Simulation summary

crystal; symmetry; system; theory; electron affinity χ [eV]
Ga3Al2P4Sb; No. 44; (010) slab, 4.0 Å slab; HISS; 3.42
Sr2CeO4; Pbam; (100) surface, 9.1 Å film; r2SCAN; 2.91
InNbO3; No. 148; 2D sheet, 1-layer-thick film; r2SCAN; 3.25
CsRbAuP; No. 40; (010) slab, 15.2 Å slab; LDA; 0.81
Ca2CdO3; No. 71; (001) slab, 15.0 Å slab; PBEsol; 1.96
perovskite zinc metagermanate; No. 62; (001) slab, 5.0 Å slab; HSEsol; 4.41
trirutile zinc tantalate; -; (100) slab, 4.7 Å slab; PBEsol; 4.12
NaLiZnSe2; No. 12; (010) slab, 8.1 Å slab; PBEsol; 2.99